First-principles data

1. AlN(0001), with OH on three in four of the top Al atoms and H2O on the rest, after adsorbing 6.0 HF per nm², 1.00 nm² cell: rev-vdW-DF2//r²SCAN+rVV10 (remark: a rebuilt layer, which a real surface needn't reach; the polar slab has an unscreened field; the starting surface has a lower form) shift of the vacuum level from the unmodified surface, relative to the potential deep in the slab 1.24 eV
2. 4H polytype SiC(11-20), adsorbed F coverage 11.2 nm⁻² on the initially clean surface, A = 1.07 nm² per surface cell: HSE06//r²SCAN+rVV10 (remark: a rebuilt layer, which a real surface needn't reach; r2SCAN+rVV10 missed its lab check on level shifts) shift of the vacuum level from the unmodified surface, relative to the potential deep in the slab 1.54 eV
3. F-covered α-quartz SiO2(0001) (9.7 F nm⁻²) with 0.7 HF nm⁻² adsorbed, A = 1.44 nm² per surface cell: HSE06//r²SCAN+rVV10 (remark: a rebuilt layer, which a real surface needn't reach) shift of the vacuum level from the unmodified surface, relative to the potential deep in the slab -0.05 eV
4. initially clean α-MoO3(010) surface after adsorption of 10.8 HF molecules per nm², A = 1.29 nm² per surface cell: HSE06//r²SCAN+rVV10 (remark: a rebuilt layer, which a real surface needn't reach; the slab may be too thin) shift of the vacuum level from the unmodified surface, relative to the potential deep in the slab -0.68 eV
5. SrO-ended tetragonal SrTiO3(001) after HCl adsorption at 14.9 per nm² on the bare surface, A = 1.21 nm² per surface cell: RPBE//r²SCAN+rVV10 (remark: a lower structure may exist; a rebuilt layer, which a real surface needn't reach) shift of the vacuum level from the unmodified surface, relative to the potential deep in the slab 4.20 eV
6. Si(111)-(2×2) with adatoms and rest atoms and 2.0 HF nm⁻² adsorbed on the initially clean surface, A = 1.53 nm² per surface cell: RPBE//r²SCAN+rVV10 (remark: a rebuilt layer, which a real surface needn't reach; r2SCAN+rVV10 missed its lab check on level shifts) shift of the vacuum level from the unmodified surface, relative to the potential deep in the slab 0.27 eV
7. Ge(100)-(2×1), with one H on each dimer atom, after replacing 0.8 H per nm² by Br, 1.28 nm² cell: RPBE//r²SCAN+rVV10 (remark: r2SCAN+rVV10 missed its lab check on level shifts) shift of the vacuum level from the unmodified surface, relative to the potential deep in the slab 0.28 eV
8. rearranged form of fluorinated α-Al2O3(1-102), with terminal F and bridging F, after adsorbing 1.6 HF per nm², A = 1.22 nm² per surface cell: rev-vdW-DF2//r²SCAN+rVV10 (remark: a rebuilt layer, which a real surface needn't reach) shift of the vacuum level from the unmodified surface, relative to the potential deep in the slab 0.65 eV
9. fluorinated MgO(111), with 13.1 bridging F per nm², after adsorbing 6.6 HF per nm², 0.92 nm² cell: r²SCAN+rVV10 (remark: a rebuilt layer, which a real surface needn't reach) shift of the vacuum level from the unmodified surface, relative to the potential deep in the slab -0.38 eV
10. fluorinated (110) surface of rutile GeO2 bearing 5.6 terminal and 5.6 bridging F atoms per nm², following uptake of 1.9 HF molecules per nm², A = 1.07 nm² per surface cell: r²SCAN+rVV10 (remark: sensitive to the slab's thickness) shift of the vacuum level from the unmodified surface, relative to the potential deep in the slab 0.27 eV
11. hexagonal La2O3(0001), originally bare, with an adsorbed HF density of 3.3 nm⁻², A = 1.20 nm² per surface cell: HSE06//r²SCAN+rVV10 (remark: a rebuilt layer, which a real surface needn't reach) shift of the vacuum level from the unmodified surface, relative to the potential deep in the slab -1.33 eV
12. reconstructed rutile TiO2(110) after fluorination, with terminal and bridging F and 5.2 O nm⁻² each replaced by 2 F, A = 1.15 nm² per surface cell: r²SCAN+rVV10 (remark: a rebuilt layer, which a real surface needn't reach; sensitive to the slab's thickness) shift of the vacuum level from the unmodified surface, relative to the potential deep in the slab 0.35 eV
13. clean Si0.5Ge0.5(100)-p(2×2) with asymmetric dimers after uptake of 1.6 H/nm², A = 1.23 nm² per surface cell: r²SCAN+rVV10 (remark: one random arrangement of the alloy; this method missed its lab check on level shifts) shift of the vacuum level from the unmodified surface, relative to the potential deep in the slab -0.07 eV
14. initially bare Cu2O(111), after adsorbing 0.8 HCl per nm², 1.24 nm² cell: HSE06//r²SCAN+rVV10 (remark: a rebuilt layer, which a real surface needn't reach) shift of the vacuum level from the unmodified surface, relative to the potential deep in the slab 0.02 eV
15. GaN(10-10), with one NH2 on each top Ga and one H on each top N, after replacing 1.0 NH2 per nm² by Cl, 0.99 nm² cell: rev-vdW-DF2//r²SCAN+rVV10 shift of the vacuum level from the unmodified surface, relative to the potential deep in the slab 0.40 eV
16. reconstructed, initially bare β-Ga2O3(010) surface with 7.3 HBr/nm² adsorbed, A = 1.37 nm² per surface cell: rev-vdW-DF2//r²SCAN+rVV10 (remark: a rebuilt layer, which a real surface needn't reach) shift of the vacuum level from the unmodified surface, relative to the potential deep in the slab -0.11 eV